Simulation summary

AlN in the flat-layer P6_3/mmc-type hexagonal structure (planarity imposed), with Zn on 16.7% and Si on 16.7% of cation sites, wz (0001) in-plane lattice, ε∥ = -2%, 1 SQS, Al₃₂Zn₈Si₈N₄₈; r2SCAN (remark: not checked against measurements); lattice parameter a 3.040 Å; c 4.990 Å
Co substitution for Si at the (131) TB of C54 TiSi₂, Si replaced by the solute 3.2 Å from the plane of the boundary, one solute every 0.73 nm², axes a, b, c in order of increasing length; r2SCAN (remark: not checked against measurements); impurity segregation energy with respect to a substitutional lattice site in bulk TiSi₂ (negative if bound) -0.39 eV
transition state in the aqueous oxidation of the Si-Ge bond of SiH(GeH3)2-GeH3 (a cluster model of SiGe) by H2O2 with HCl, 3 further explicit waters, etchant at 1 mol/L, its parts already together, one-step oxidation; at this point: Si-O forms, Ge-O forms, Si-Ge breaks, O-O breaks and 2 H transfers; B3LYP-D4/C-PCM; Si–Ge(leaving group) distance 2.460 Å; magnitude of the imaginary frequency ν‡ 423 cm^-1; length of the forming Si–O bond 1.928 Å; angle between the incoming and leaving groups at the reaction center 75 deg
TiN(111), with a full layer of NH in the places of the next N, surface N atom (bonded to H and 3 Ti, and to Si of the adsorbate; donating an H bond to I; 0.2 Å above the adsorbate-free surface's top heavy atom; one of 2 alike) beside reacted SiH2I2 (split into SiH2 (on N) and 2 × I (with no bond to the surface)), coverage 1.08 per nm²; r²SCAN+rVV10 (remark: an idealized termination; other products may be lower); bond distance R(N–H) 1.06 Å; smallest bond length d(N–Ti) 2.13 Å; largest bond length d(N–Ti) 2.34 Å; N(surface)-Si(adsorbate) bond distance 1.79 Å; H···A contact length of the donated hydrogen bond (A = I) 2.45 Å